First-principles data

Calculations on HfZrSi2O8 (No. 82) (under biaxial strain of +2.4% in the (001) plane, other dimensions fixed) with r2SCAN yield a mean distance to the nearest neighbour of 1.756 Å, a shortest distance from Zr to its first shell of neighbours of 2.196 Å and a longest distance from Zr to its first shell of neighbours of 2.294 Å.

With r2SCAN+D3(BJ), we obtain for CdNSe2S (P-1) a calculated band gap of 0.00 eV.